Simulation summary

We ran r2SCAN+D3(BJ)-ATM on a substitutional Mo impurity at the Ta site in M'-YTaO$_{4}$ (1-in-4 replacement) (remark: doubtful: differences from other cells or methods may come from unequal k-meshes, smearings or other settings) and found that its largest single-site spin moment (m$_{max}$) is 0.548 μ_B.